Computed values

Task: estimate the transition-state theory on r²SCAN+rVV10 (no better than guessing on published processes) result for the initial uptake of bis(2,4-dimethylpentadienyl)ruthenium after the inhibitor aniline (100 Pa; a full layer wherever it stays) on bare Ru(0001) as against amorphous SiO2 with 4.1 × 10¹⁴ OH/cm² (precursor at 10 Pa) (remark: this method missed its lab check on sticking probabilities; first steps on ideal surfaces, not a film's selectivity; one patch of a glass that a learned potential made; the slab has a lower form; this approach missed its lab check on selectivity; uptake on Ru(0001) may be too high; uptake on SiO2 is rough).
Answer: lg of the substrate-to-substrate uptake rate ratio, Ru(0001) divided by SiO2, T = 150 °C 6.2, lg of the substrate-to-substrate uptake rate ratio, Ru(0001) divided by SiO2, T = 250 °C 3.8 and lg of the substrate-to-substrate uptake rate ratio, Ru(0001) divided by SiO2, T = 350 °C 2.8